DFT-HSE06 gives MoEuBa2O6 [#225] a theoretical bandgap energy of 0.46 eV.

r2SCAN+rVV10 predicts that MgCu2S2 [#164] has an E_form of -0.75 eV atom⁻¹.

r2SCAN+rVV10 gives HgCuSeBr [#51] a net magnetization of 0.00 μB/atom.

DFT-r2SCAN predicts that perovskite ZrLaO2N has an E_form of -3.04 eV atom⁻¹.

DFT-r2SCAN predicts that Re2UTh2 [#127] has a cell volume per atom of 23.3 Å3/atom.

r2SCAN+rVV10 predicts that BiRh4Mn3 [#139] has a crystal density of 10.88 g cm⁻³, a formation energy ΔE_cp relative to the most competing phases of -7 meV/atom, a cohesive energy per atom of 4.90 eV atom⁻¹ and a Fermi-level density of states of 0.25 per eV per atom.

optB86b-vdW predicts that Bi4Ac4LaCsS2 [#164] has a cell volume per atom of 37.5 Å3/atom.

DFT-r2SCAN gives VNa3O4 [#161] a cell volume per atom of 13.9 Å3/atom.

DFT-r2SCAN gives full-Heusler TiMn2Si an E_form of -0.41 eV atom⁻¹.

DFT-r2SCAN predicts that CrAs2O7 [#2] has a largest local moment of 1.69 μ_B, a saturation magnetic polarisation J_s of 0.17 T and an energy of the lowest non-ferromagnetic order relative to the ferromagnetic state of 2 meV per magnetic atom.

DFT-PBE gives InLi3 [#194] an E_form of -0.22 eV atom⁻¹.

DFT-r2SCAN predicts that Pd2NaH2 [#191] has a crystal density of 6.26 g cm⁻³, a formation energy ΔE_cp relative to the most competing phases of 141 meV/atom, a cohesive energy per atom of 2.89 eV atom⁻¹ and a Fermi-level density of states of 0.26 per eV per atom.

DFT-r2SCAN gives Zr2AgNaF11 [#12] a largest local moment of 0.63 μ_B.

r2SCAN+U gives Co2CaBaO5 [#99] an E_form of -2.04 eV atom⁻¹.

DFT-PBE predicts that Al8Rh4Li [#139] has a cell volume per atom of 15.6 Å3/atom.

DFT-r2SCAN gives Rb2SiTe2S [C2/m] a cell volume per atom of 37.4 Å3/atom.

r2SCAN+rVV10 predicts that ordered Rb0.5Li0.5Cl [#140] has a crystal density of 2.77 g cm⁻³ and a cohesive energy per atom of 3.43 eV atom⁻¹.

r2SCAN+U gives CsAgMnO3 [Pmma] a crystal density of 4.40 g cm⁻³, a formation energy ΔE_cp relative to the most competing phases of 169 meV/atom and a Fermi-level density of states of 0.03 per eV per atom.

DFT-r2SCAN predicts that AlCmO3 [#167] has a largest local moment of 6.44 μ_B, a saturation magnetic polarisation J_s of 0.00 T and an energy of the lowest non-ferromagnetic order relative to the ferromagnetic state of -14 meV per magnetic atom.

r2SCAN+U+rVV10 predicts that WCr2Ba3O9 [#166] has a cell volume per atom of 13.7 Å3/atom.

DFT-HSE06 predicts that CsNO2 [#152] has a theoretical bandgap energy of 4.29 eV.

r2SCAN+D4 predicts that CH3I [#62] has an E_form of -0.11 eV atom⁻¹.

r2SCAN+rVV10 predicts that TiMn2O6 [#6] (remark: the magnetic order is undecided) has a largest local moment of 2.50 μ_B, a saturation magnetic polarisation J_s of 0.39 T and an energy of the lowest non-ferromagnetic order relative to the ferromagnetic state of -33 meV per magnetic atom.

DFT-r2SCAN gives FeAgRb2F6 [#225] an E_form of -2.57 eV atom⁻¹.